[r2SCAN meta-GGA] C at the Σ3 symmetric tilt boundary with (111) boundary plane and [1-10] tilt axis in fcc Ir, 0.77 nm² per solute atom (remark: this method missed its lab check): impurity segregation energy at the preferred site with respect to an interstitial position in bulk Ir (negative = exothermic) = 0.02 eV
[DFT (PBEsol)] interfacial H in the Ir(111)/Ta-TaN(0001) coincidence interface (Ta-terminated TaN, WC structure type), interfacial solute density of one atom per 1.02 nm², 16:13 surface cells in coincidence at 13.9°, TaN side strained by 2.7% and 2.7% (remark: not checked against measurements; an idealized interface, with no sites tried inside the TaN): impurity segregation energy at the preferred site with respect to an interstitial position in bulk Ir (negative = exothermic) = -1.12 eV